Simulation summary

Crystal & Symmetry & Case & Theory & Remark & Shortest Mn–O separation, defect charge +5 [Å] & Shortest Mn–O separation, defect charge +1 [Å] & Shortest Mn–O separation, defect charge 0 [Å] \\
\hline
o-HfO2 & Pca21, orthorhombic & Mn_i center & r2SCAN & this charge state isn't settled & 1.86 & 1.91 & 1.91 \\